Computed values

r2SCAN shifted to the HSE06 gap gives K3Ta3O6(BO3)2 [P-62m, #189] a refractive index at long wavelengths of 1.91, an electronic permittivity of 3.63, a refractive index at 589 nm of 1.95, a birefringence at long wavelengths of 0.031, a birefringence at 589 nm of 0.038 and a Abbe number of 30.